| Compound | Space group | Method | Remark | Mixing energy relative to WGe2 and WAl2 in the I4/mmm structure [meV/atom] |
|---|---|---|---|---|
| WAlGe | I4mm | TM | doubtful: it includes the strain energy of another functional's geometry | -96.99 |